Calculated properties

r²SCAN run on CsRb2PF6 in R3 finished: formation energy = -2.65 eV per atom
SCAN run on FrPtH2 in Cmcm (remark: doubtful: it includes the strain energy of another functional's geometry) finished: formation energy = -0.36 eV per atom
rMS-RPBEl run on Hf4PtPd in P4/mmm finished: formation energy = -0.67 eV per atom
LDA run on CdZn4Se4Te in Imm2 (remark: doubtful: it includes the strain energy of another functional's geometry) finished: formation energy = -0.56 eV per atom
r2SCAN+SOC run on La2YLuPSbBi2 in Pm finished: formation energy = -1.31 eV per atom
MACE-MPA-0 (machine-learned potential) run on BaZnS2O8 in R-3 finished: formation energy = -1.98 eV per atom
GGA-PBEsol run on HfRuIrGa in F-43m finished: formation energy = -0.77 eV per atom
MACE-MPA-0 (machine-learned potential) run on Sc2GeTe in P63/mmc finished: formation energy = -1.06 eV per atom
PET-MAD-S 1.6 (machine-learned potential) run on PbSe2 in I4/mcm finished: formation energy = -0.41 eV per atom
GGA-PBEsol run on Na7NbO6 in R3 finished: formation energy = -1.73 eV per atom
OFR2 run on Y4PNS2 in P2/m finished: formation energy = -2.01 eV per atom
r²SCAN run on Nb2Mo2VCr3C4 in I4mm finished: formation energy = -0.20 eV per atom
r²SCAN run on ZnAlPSe in R3m finished: formation energy = -0.79 eV per atom
SCAN run on Ti2CN in P-3m1 finished: formation energy = -1.53 eV per atom
GGA-PBEsol run on LiTiRuBi in F-43m finished: formation energy = -0.29 eV per atom
PET-OMat-S (machine-learned potential) run on NbCo3Si4 in R3 finished: formation energy = -0.35 eV per atom
r2SCAN+rVV10 run on BaCa2LaNi in P4/mmm finished: formation energy = -0.04 eV per atom
HSE run on Ba2Sr2Cd4Si3Ge in I4mm finished: formation energy = -0.38 eV per atom
LDA run on ZrAsP in P4/nmm finished: formation energy = -1.03 eV per atom
r²SCAN run on TiCu2 in P6/mmm finished: formation energy = -0.10 eV per atom
GGA-PBEsol run on Sn4Se5 in I4/m finished: formation energy = -0.39 eV per atom
GGA-PBEsol run on TiNi5 in Cmmm finished: formation energy = -0.32 eV per atom
AM05 run on W3TaSi8 in P4/mmm (remark: doubtful: it includes the strain energy of another functional's geometry) finished: formation energy = -0.52 eV per atom
r²SCAN run on LaGaSe2 in P21 finished: formation energy = -1.55 eV per atom